Simulation summary

- Ni-Au-Cu-Sn compound Ni3Au2CuSn6 (space group P-3m1), (10-10) face, 3.5 Å slab: PBEsol D(E) averaged from about 0.2 eV below to about 0.2 eV above EF 0.618 states/eV per atom
- GeSe4Sn (space group P2/m), ultrathin sheet, 2-layer stack: rev-vdW-DF2 theoretical E_gap 0.00 eV
- La-Ti-Ga compound LaTi2Ga4 (space group I4/mmm), (101) face, 12.7 Å slab: WC (remark: doubtful: it includes the strain energy of another functional's geometry) specific surface energy 1.36 J/m²
- indium aluminum arsenide InAl5As6 (space group R3), neutral native indium interstitial (In_i), simulation box of 24 atoms: TPSSh (remark: doubtful) M_tot per cell 0.249 μB, maximum local spin moment 0.012 μB